DFT results

ZnCo2Se4 [Fd-3m] by r²SCAN+rVV10 => rigidity modulus 50 GPa, modulus of elasticity in tension 128 GPa
MgBe4Se4S [R3m] by r²SCAN+rVV10 => mass per unit volume 3.74 g/cm³, energy relative to the most stable decomposition products 52 meV per atom, E_coh per atom 4.18 eV/atom
Cs2W6Br3Cl11 [P31c] by r2SCAN meta-GGA => theoretical E_g 3.45 eV
GaAl4As5 [R3m], temperature: 300 by r2SCAN meta-GGA => r2SCAN-BTE phonon thermal conductivity at 300 K, maximised over all directions 54.10 W/m·K, isotropic average of the lattice thermal conductivity tensor at 300 K without isotopic disorder (phonon Boltzmann equation, r2SCAN meta-GGA) 46.03 W/m·K, four-phonon contribution to the total scattering rate of heat-carrying phonons at 300 K (BTE, r2SCAN) 12.0 %, phonon mean-free-path at a normalised accumulated thermal conductivity of 0.5 at 300 K (Peierls–Boltzmann equation, r²SCAN) 201.8 nm, phononic thermal conductivity κ_ph parallel to the crystallographic a axis at 300 K from the BTE at the r2SCAN level 54.10 W/m·K, phonon thermal conductivity along b at 300 K from r²SCAN Boltzmann transport calculations 54.10 W/m·K
Na3Cu3SeS2 [Cmcm], gap: HSE06, wavelength: 589, thickness: 500 by r²SCAN with spin-orbit coupling, by independent particles and with the shift to HSE06's gap, where absorption reaches 1 per μm => threshold energy hν for an absorption coefficient of 1 per μm including the spin-orbit interaction 1.44 eV
MgSb2Se4 [R-3m] by r2SCAN meta-GGA => ΔE_f -0.59 eV/atom
Be3CoSe4 [P-43m], temperature: 300, mass of: Co, mass: 65.4 by Boltzmann equation in r²SCAN, with Co's mass set to 65.4 => mean fractional linewidth ⟨Γ/ω⟩ at T = 300 K from the phonon BTE (r2SCAN, one element assigned a different mass) 0.38 %, share of κ_lat due to interband phonon tunnelling at 300 K (r2SCAN, Boltzmann equation, mass substitution on one element) 0.61 %, relative weight of four-phonon processes in the scattering of heat-conducting phonons at 300 K after changing the mass of one atomic species (r2SCAN Boltzmann transport) 5.9 %, mean free path above which phonons carry half of the heat at 300 K (Boltzmann transport equation, r²SCAN, altered mass for one element) 143.0 nm
Mg3BiN [P6_3/mmc] by r²SCAN+rVV10 => incompressibility 77 GPa
BiBO3 [P21/c] by PBE0 => theoretical smallest direct gap 5.38 eV, mass per unit volume 6.70 g/cm³, energy relative to the most stable decomposition products 6 meV per atom
LuNi2B2C (213) [I4/mmm], spin-paired calculation by r2SCAN meta-GGA => workfunction 3.91 eV
Hf2SnO6 [P2_1/c], gap: HSE06 by r²SCAN with the gap of HSE06, with independent particles => largest principal static electronic refractive index n(0) 2.06, Wemple–DiDomenico oscillator energy 10.2 eV
MgZnSiO4 [R3] by r2SCAN meta-GGA => mass per unit volume 3.47 g/cm³, energy relative to the most stable decomposition products 18 meV per atom, E_coh per atom 5.40 eV/atom
Ba9Sn5Br16 [P3m1] by r2SCAN meta-GGA => ΔE_f -2.08 eV/atom
HgS (011) [Pnma] by r²SCAN+D4 => surface energy σ 0.31 J/m²
TiO2-II [Pbcn], carriers: both by PBEsol, with HSE06's band energies => electron mobility along the highest-mobility axis (full matrix elements) 10 cm2/V·s, weighted electron mobility μ(m*_DOS/m_e)^(3/2) 100 cm2/V·s, electron momentum scattering time 12 fs, n-type Seebeck coefficient magnitude predicted by that model for 10¹⁸ carriers/cm³ 690 μV/K, electron density-of-states effective mass (HSE06) 5.51 m_e, hole density-of-states effective mass (HSE06 bands) 2.13 m_e
AgCuGa2O4 [P-6m2] by r2SCAN meta-GGA => r2SCAN-BTE phonon thermal conductivity at 300 K, maximised over all directions 27.91 W/m·K, fraction of bulk lattice thermal conductivity retained at a grain size of 50 nm at 300 K (r2SCAN) 46 %
ScAs (10-10) [P6_3/mmc] by r2SCAN meta-GGA => surface energy σ 1.12 J/m²
Ca2BeH2F4 [I-42m] by HSE06 hybrid DFT => hole Fermi surface complexity factor (HSE06) 1.5, m_h* in the lightest direction (HSE06) 1.32 m_e, HSE06-calculated hole mass m_h along the highest-mass direction 20.74 m_e, min[E_VB1(k) − E_VB2(k)] for the top two valence bands near the VBM (HSE06) 2.35 eV, assured hole Fermi surface complexity factor (HSE06) 1.5, assured HSE06 hole DOS effective mass 2.25 m_e
Bi4Se3S3 [Pmc21] by r²SCAN's bands fitted to HSE06's (with spin-orbit coupling) => E_CBM − E_VBM of the bands used (HSE06+SOC) 1.11 eV
Zr4MoSi3 [I4/mcm] by DFT (PBEsol) => mass per unit volume 6.39 g/cm³, energy relative to the most stable decomposition products 22 meV per atom, DOS at the Fermi level 0.51 per eV per atom
MgAl2SiN4 [I-42m] by Boltzmann equation in r²SCAN => fractional contribution of intermode tunnelling to κ_ph at T = 300 K from the phonon Boltzmann equation in r2SCAN 0.15 %, maximum-to-minimum directional phonon thermal conductivity ratio at 300 K from the r²SCAN functional 1.1, lattice thermal conductivity along the least conductive direction at 300 K (r2SCAN) 118.84 W/m·K, mean phonon Γ/ω (r2SCAN, 300 K) 0.2 %, orientation-averaged phonon thermal conductivity at 300 K from r²SCAN Boltzmann transport calculations 123.40 W/m·K
NbVO5 [P4] by r2SCAN meta-GGA => r2SCAN electronic dielectric constant 5.18
ilmenite-type NiMnO3 [R-3], start: r²SCAN by spin-polarised G0W0 from r²SCAN => lowest empty d level relative to the conduction band minimum (G0W0 on top of r²SCAN) 0.00 eV
Ca2RhVO6 [P2_1/c] by HSE06, on the structure from r²SCAN+U, of the electrons alone, at long wavelengths => n_HSE06 2.753, Δn (HSE06) 0.052
ZrNb5C5 [C2/m] by r2SCAN meta-GGA => rigidity modulus 165 GPa, modulus of elasticity in tension 409 GPa
MgGa2SiN4 [Pmn21], temperature: 300 by HSE06 hybrid DFT => phonon thermal conductivity along c at 300 K from Boltzmann transport calculations with the HSE06 hybrid functional 76.83 W/m·K
wurtzite AgBr [P6_3mc] by r2SCAN meta-GGA => static dielectric constant ε_0 6.3; vs observed: AgBr (NaCl type, Fm-3m): static permittivity = 11.8
Rb2ZrTe3 [P2_1/c] by r2SCAN meta-GGA => rigidity modulus 5 GPa, modulus of elasticity in tension 14 GPa
Ti3P-type Ta3Ge (120) by DFT (PBEsol) => surface energy σ 2.54 J/m²
Co2Ge3Te3 [R-3] by HSE06 hybrid DFT => theoretical E_g 0.80 eV
La4Os6O19 [I23] by r2SCAN meta-GGA => −Re(ε)/Im(ε) at a wavelength of 633 nm 0.00, 633 nm reflectivity 16 %, ⟨ε_2^inter⟩ (λ = 800–2500 nm) 8.2, spectrally averaged (700–1350 nm) volume-normalised absorption of a small nanosphere in water 8.1 μm² per μm³, spectrally averaged (400–700 nm) volume-normalised absorption of a small nanosphere in water 3.7 μm² per μm³
CuMg2Se6 [Pnnm] by r²SCAN+rVV10 => rigidity modulus 24 GPa, modulus of elasticity in tension 63 GPa